Co2MgTa (space group P4/mmm), -0.8% biaxial strain in the (001) plane
functional: HISS
theoretical band gap Eg: 0.00 eV

InAl2NP2 (space group I-4m2), -1.5% uniaxial strain along [001]
functional: r2SCAN
volume per atom: 17.7 Å3/atom